compound; space group; functional; volume [Å³/atom]
Ba2ZrTiO6; Fm-3m, No. 225; DFT (LDA); 13.2
AlSc2N3; P-3m1, No. 164; MACE-MPA-0 (machine-learned potential); 10.5